r2SCANh gives TlAg₃₁O₁₆N₁₆S₈ (#1) a calculated E_g^SOC of 1.73 eV, a ρ_calc of 6.54 g/cc and an E_compound − E_competing phases of 410 meV/atom.
HSE06 predicts that Li₇TlCo₈C₃₂O₃₂ (#160) has a calculated E_g^SOC of 3.80 eV.